Computed values

Task: estimate the rVV10 result for the V_Ti× defect in TiPt2S2Se4 in P-3m1 (supercell size: 36 atoms, reference: pure elements).
Answer: formation energy 5.9 eV

Q: What does DFT-PBEsol give for a neutral Ti-on-Ta antisite in Ti2Ta3Ge3 in P63/mcm (32-atom cell, from the pure elements) (remark: doubtful: the cells may differ in a second way, such as a distortion that only some of them made, so their differences needn't come from the stated change)?
A: The formation energy is -0.8 eV.

Task: estimate the DFT-PBEsol result for the Va_Ti× defect (16-fold site) in Ti4V9 in R-3m (52-atom host supercell, Ti-rich regime).
Answer: formation energy 4.3 eV

Task: estimate the r2SCAN+SOC result for the Va_C× defect (next to 6 Hf) in Hf3VC4 in Pm-3m (supercell size: 32 atoms, reference: pure elements) (remark: doubtful: it includes the strain energy of another functional's geometry).
Answer: formation energy 2.1 eV